formula & case & functional & remark & energy of the conduction valley at 0.33 of the way from Γ to Z relative to the band edge (undoped host) [eV] & change on doping in the energy of the conduction valley at 0.33 of the way from Γ to Z relative to the band edge [eV] \\
\hline
P-4m2 Si3Ge with 7.5×10²⁰ In atoms/cm³ occupying 6.25% of the Ge positions & ordered alloy, periodically repeated neutral dopants, lattice constants fixed at the undoped r2SCAN values, no SOC & LAK on r2SCAN geometries & not checked against measurements & 0.156 & -0.010 \\